Simulation summary

Q: What does OFR2 give for LaHf2Pd9 in P4/mmm?
A: The density of states within about 0.4 eV of the Fermi level is 0.134 states/eV per atom.

Q: What does hybrid DFT (HSE06) give for a neutral Ga(Pd) center in Ca₂Pd₃Ga in R3̄m (24-atom simulation cell)?
A: The density of states within about 0.4 eV of the Fermi level is 0.325 states/eV per atom.

Task: estimate the rMS-RPBEl result for Ta₃V₇Ge₆ in P6̄2m.
Answer: density of states within about 0.4 eV of the Fermi level 0.642 states/eV per atom

Q: What does DFT (PBEsol) give for a neutral V(Ag) center (site 1 of 2) in Ag₄Al₃ in R3 (28-atom simulation cell)?
A: The density of states within about 0.4 eV of the Fermi level is 0.313 states/eV per atom.